Computed values

initially bare CoSi2(111), ending in a Si-Co-Si trilayer, after adsorbing 0.9 H per nm², surface unit cell of 1.10 nm²; r2SCAN+rVV10 (remark: from a provisional projection); mean H-Co ICOHP (added H bonded to 1 Co and 1 Si): -1.66 eV; mean H-Co bond order ICOBI (added H bonded to 1 Co and 1 Si): 0.24; mean H-Si ICOHP (added H bonded to 1 Co and 1 Si): -3.68 eV; mean H-Si bond order ICOBI (added H bonded to 1 Co and 1 Si): 0.48